Computed values

| formula | symmetry | case | functional | result |
|---|---|---|---|---|
| scandium titanium nitride ScTiN2 | P63/mmc | - | r²SCAN | maximum local magnetic moment 0.32 μ_B; μ_0M 0.00 T; absolute spin polarisation at the Fermi level 0.00 %; energy gain of the FM state over the most stable alternative spin configuration -5 meV per magnetic atom |
| lithium molybdenum oxide LiMoO2 | P-1 | temperature: 900, bands: hse06, carriers: electrons, doping: 19 | AMSET without the carriers' screening of phonons (r2SCAN's bands fitted to HSE06's, with spin-orbit coupling) | AMSET thermopower at n = 10¹⁹ cm⁻³ and T = 900 K -588 uV/K; maximum n-type power factor at 900 K (AMSET) 12.8 μW/(cm K²); AMSET-calculated best-axis power factor (PF) at 900 K, maximized over electron concentration 29.7 μW/(cm K²); AMSET peak σS² along the most favourable axis divided by σS² along the least favourable axis at equal n-type doping and 900 K 99.1; maximum figure of merit zT under electron doping at 900 K using an assumed lattice thermal conductivity 0.86 |